Calculated properties

At the r²SCAN+rVV10 level, one triplet O2 molecule in amorphous Ta3N5 (at one cell's lowest site, centred 2.7 Å from the nearest atom of the undisturbed glass, closest contact O to N 2.73 Å, at rest) (remark: a learned potential made the glass; the search can miss sites where the gas takes an electron or reacts; for the intact gas, which may also react with the glass) shows a harmonic wavenumber of the guest with the glass held still (highest mode) of 1500 cm-1, a harmonic wavenumber of the guest with the glass held still (2nd highest mode) of 220 cm-1, a harmonic wavenumber of the guest with the glass held still (3rd highest mode) of 160 cm-1, a harmonic wavenumber of the guest with the glass held still (4th highest mode) of 140 cm-1, a harmonic wavenumber of the guest with the glass held still (5th highest mode) of 120 cm-1 and a harmonic wavenumber of the guest with the glass held still (6th highest mode) of 90 cm-1.

According to r²SCAN+rVV10, one CH4 molecule in amorphous As2Se3 (at one cell's lowest site, centred 3.05 Å from the nearest atom of the undisturbed glass, closest contact H to As 2.98 Å, at rest) (remark: a learned potential made the glass) has a harmonic wavenumber of the guest with the glass held still (7th highest mode) of 1310 cm-1, a harmonic wavenumber of the guest with the glass held still (8th highest mode) of 1300 cm-1, a harmonic wavenumber of the guest with the glass held still (9th highest mode) of 1300 cm-1, a harmonic wavenumber of the guest with the glass held still (10th highest mode) of 300 cm-1, a harmonic wavenumber of the guest with the glass held still (11th highest mode) of 220 cm-1 and a harmonic wavenumber of the guest with the glass held still (12th highest mode) of 160 cm-1.

According to r²SCAN+rVV10, one triplet O2 molecule in amorphous-phase Na2Si2O5 (at one cell's bottleneck, in a ring of 3 Na, 3 Si and 6 O atoms, centred 1.8 Å from the nearest atom of the undisturbed glass, closest contact O to Na 2.35 Å, at the transition state) (remark: a learned potential made the glass; bonds of the glass change; the search can miss sites where the gas takes an electron or reacts; one of the path's saddles is unconfirmed, so the barrier may be too low) has a harmonic wavenumber of the guest with the glass held still (highest mode) of 1560 cm-1, a harmonic wavenumber of the guest with the glass held still (2nd highest mode) of 230 cm-1, a harmonic wavenumber of the guest with the glass held still (3rd highest mode) of 190 cm-1, a harmonic wavenumber of the guest with the glass held still (4th highest mode) of 150 cm-1 and a harmonic wavenumber of the guest with the glass held still (5th highest mode) of 130 cm-1.

According to r²SCAN+rVV10, one H2O molecule in amorphous-phase ZrSiO4 (static structure, most stable location in one simulation box, center-to-nearest-atom distance in undisturbed glass: 2.42 Å, shortest contact: H···O 1.60 Å) (remark: a learned potential made the glass; bonds of the glass change; for the intact gas, which may also react with the glass) has a harmonic wavenumber of the guest with the glass held still (7th highest mode) of 440 cm-1, a harmonic wavenumber of the guest with the glass held still (8th highest mode) of 310 cm-1 and a harmonic wavenumber of the guest with the glass held still (9th highest mode) of 200 cm-1.

According to r²SCAN+rVV10, one Kr atom in amorphous-phase GeS2 (static structure, most stable location in one simulation box, center-to-nearest-atom distance in undisturbed glass: 3.7 Å, shortest contact: Kr···S 3.71 Å) (remark: a learned potential made the glass) has a harmonic wavenumber of the guest with the glass held still (highest mode) of 30 cm-1, a harmonic wavenumber of the guest with the glass held still (2nd highest mode) of 30 cm-1 and a harmonic wavenumber of the guest with the glass held still (3rd highest mode) of 20 cm-1.

According to r²SCAN+rVV10, one N2 molecule in amorphous-phase CaMgSi2O6 (at one cell's bottleneck, in a ring of 2 Ca, 1 Mg, 3 Si and 6 O atoms, centred 1.46 Å from the nearest atom of the undisturbed glass, closest contact N to O 2.38 Å, at the transition state) (remark: a learned potential made the glass; bonds of the glass change; a lower path may be missing) has a harmonic wavenumber of the guest with the glass held still (highest mode) of 2440 cm-1, a harmonic wavenumber of the guest with the glass held still (2nd highest mode) of 360 cm-1, a harmonic wavenumber of the guest with the glass held still (3rd highest mode) of 310 cm-1, a harmonic wavenumber of the guest with the glass held still (4th highest mode) of 230 cm-1 and a harmonic wavenumber of the guest with the glass held still (5th highest mode) of 190 cm-1.